{"compound": "rhombohedral Pd₂NiIn₄", "space_group": "#166", "method": "MACE-MPA-0 (machine-learned potential)", "elastic stiffness c44 [GPa]": 32.92, "Poisson's ratio νH in the Hill approximation": 0.395, "polycrystalline longitudinal sound velocity [km/s]": 3.324, "vt (polycrystal) [km/s]": 1.385, "Debye temperature from elastic wave velocities [K]": 168.9}
{"compound": "ZrGeO4", "space_group": "I41/amd", "method": "PET-OMAD-S (machine-learned potential)", "elastic stiffness c44 [GPa]": 84.04, "highest Γ-point phonon frequency of the simulation cell [1/cm]": 873.1, "Poisson's ratio νH in the Hill approximation": 0.318, "polycrystalline longitudinal sound velocity [km/s]": 7.546, "vt (polycrystal) [km/s]": 3.899, "Debye temperature from elastic wave velocities [K]": 572.2}